Computed values

Task: estimate the HSE12s result for CdZn₃S₃Te(010) in Cm (slab thickness = 9.9 Å).
Answer: ionization potential (IP) 6.13 eV

Q: What does PBEsol give for Cs₂PtF₄Cl₂(100) in I4/mmm (slab thickness = 13.9 Å)?
A: The ionization potential (IP) is 6.64 eV.